Computed values

SiO2(101) (α-cristobalite, 4.9 single silanols/nm²), band of the antisymmetric Si-O stretch of OH bonded to Si (one mode per cell) at the reacting site before the step Si-O-H* + HfCl4 → Si-O-HfCl3* + HCl (earlier: SiCl4 binds at O-H and loses Cl as HCl, then H2O replaces the grafted group's Cl with OH, releasing HCl (three times)), lateral cell size 1.6 nm² by PBEsol → mean length of the bonds involved in the stretch 1.632 Å
pristine α-Al2O3(1-102), surface O atom (bonded to H and 3 Al; donating an H bond to S; 0.1 Å above the adsorbate-free surface's top heavy atom) beside reacted H2S (split into SH (on Al) and H (on O)), coverage 0.82 × 10¹⁴ cm⁻² by r2SCAN+rVV10 (remark: other products may be lower) → bonded O–H distance 1.01 Å, d_min(O–Al) 1.85 Å, largest bond length d(O–Al) 2.15 Å, H···S hydrogen-bond length (as donor) 2.07 Å
SiO2/Si(001), O atom (bonded to 2 Si at 1.61 to 1.64 Å with an angle of 134°; 3.1 Å from the defect's centre; 0.3 Å into the amorphous SiO2 from the interface) at a Si dangling bond (backed by three O) with added OH (charge 0; 2.6 Å into the amorphous SiO2 from the interface) in a stack by r2SCAN ΔSCF on HSE06 geometries (remark: atoms' shifts narrowly missed their lab check; one small model of the interface) → EB − ⟨EB⟩ for O 1s (average taken inside the amorphous SiO2 without the defect) -0.85 eV
a single H adatom on bare InAs(110) by transition-state theory on rev-vdW-DF2 with r2SCAN+rVV10's prefactor (remark: the same calculation in r2SCAN+rVV10 missed its lab check on barriers) → site-to-site jump frequency per path along the easiest direction at 25 °C 0.046 s⁻¹, site-to-site jump frequency per path along the easiest direction at 100 °C 38 s⁻¹, site-to-site jump frequency per path along the easiest direction at 250 °C 85000 s⁻¹, site-to-site jump frequency per path along the easiest direction at 400 °C 6.3e+06 s⁻¹